DFT results

Within rev-vdW-DF2, the band of the Si-O stretch of OH bonded to Si (one mode per cell) at the reacting site after the step B-O-H* + Hf(NMe2)4 → B-O-Hf(NMe2)3* + HNMe2 (earlier: BCl3 binds at O-H and loses Cl as HCl, then H2O replaces the grafted group's Cl with OH, releasing HCl (twice)) on α-cristobalite SiO2(101) slab bearing 4.9 single silanols (≡Si-OH) per square nanometer of surface (cell area 1.6 nm²) (remark: not checked against measurements; the product may have lower forms) is found to have an absolute IR intensity A per cell (E-field perpendicular to the surface) of 180 km/mol.